Computed values

Ag2GeSTe2 [Cmc21] by PET-OMat-S (machine-learned potential) -> K$_{0}$ 40 GPa
cubic PdInSn [F$\bar{4}$3m, cubic] by HSE -> N(E) within ~0.4 eV of E$_{F}$ 0.320 states/eV per atom
triclinic CuAgCdSnSTe$_{3}$ [P1, triclinic] by GGA-PBEsol -> average volume per atom 29 Å³/atom
tetragonal WPtRh [P4/nmm, tetragonal] by optB88-vdW+SOC -> N(E) within ~0.2 eV of E$_{F}$ 1.110 states/eV per atom
orthorhombic CoTeI [Pmmn, orthorhombic], pressurized to 1 GPa by rVV10 -> lowest optical-branch frequency at the BZ center (negative for an imaginary mode) 51.99 1/cm
orthorhombic InGa$_{2}$P$_{3}$ [Cmc2$_{1}$, orthorhombic], +2.4% biaxial strain in (100), no Poisson relaxation by GGA-PBEsol -> elastic strain energy 14.22 meV per atom, mean in-plane normal stress in the tension-positive convention 4.146 GPa
tetragonal BaMg$_{2}$PtAu [I4mm, tetragonal] by GGA-PBEsol -> lowest optical-branch frequency at the BZ center (negative for an imaginary mode) 73.31 1/cm, phonon contribution to the basal-plane electrical resistivity at room temperature 14.86 μΩ-cm, 300 K lattice-scattering resistivity along c 9.771 μΩ-cm, EPC constant λ 0.249, 300 K electron mean free path 13.47 nm
orthorhombic K$_{3}$H$_{2}$F [Immm, orthorhombic] by HSE -> electron effective mass m* 0.66 m0
rhombohedral TaSiCSn [R3m, rhombohedral] by AM05 -> computed band-gap energy 0.0 eV
HfTi2Mo [Immm] by MACE-MPA-0 (machine-learned potential) -> formation enthalpy -0.1 eV atom⁻¹
cubic FeNi$_{7}$ [Fm$\bar{3}$m, cubic] by PBEsol+DMFT -> maximum long-time d-shell magnetic moment in the paramagnetic phase 2.650 μB, highest instantaneous on-site magnetic moment of the d electrons 2.849 μB
SrCd2Sn2 [I4/mmm] by LDA -> computed band-gap energy 0.0 eV